Simulation summary

Sn₃S₄Se₂ [P3m1], biaxially strained by +3.6% in the (0001) plane, cell otherwise fixed by LAK (remark: doubtful: it includes the strain energy of another functional's geometry) → elastic strain energy -3.961 meV atom⁻¹
SnSi₄ [R3m], +1.2% (0001) biaxial strain by GFN1-xTB (tight binding) → elastic strain energy 2.995 meV atom⁻¹, average in-plane stress (σxx + σyy)/2 (tensile > 0) 1.679 GPa
In₂AsP [P-4m2], -1.2% (001) biaxial strain by DFT (PBEsol) → elastic strain energy 1.993 meV atom⁻¹, average in-plane stress (σxx + σyy)/2 (tensile > 0) -1.012 GPa
Sc₂InHf₂N₅ [R-3m], uniaxially strained by +2% along [11-20], zero transverse strain by MACE-MPA-0 (machine-learned potential) → elastic strain energy 5.419 meV atom⁻¹, applied uniaxial stress (σ > 0 for tension) 6.278 GPa